Calculated properties

Compound, Space group, Functional, Result
U2O2Cl5, Cmcm, r²SCAN, magnetic moment 0.00 μB per atom
TaRuP, P-62m, r²SCAN, calculated band gap 0.00 eV